Calculated properties

We ran DD-RSH-CAM on B on Se's site in rhombohedral Bi2Se3 [R-3m] (on the 3a site with 6 Bi neighbours at a mean 3.07 Å) and found that its d_NN(B–Se) at q = +5 is 2.08 Å, its off-center distance of the B dopant, charge state +5 is 4.27 Å, its d_NN(B–Se) at q = +3 is 2.07 Å, its off-center distance of the B dopant, charge state +3 is 4.21 Å, its d_NN(B–Bi) at q = -3 is 2.63 Å and its off-center distance of the B dopant, charge state -3 is 0.00 Å.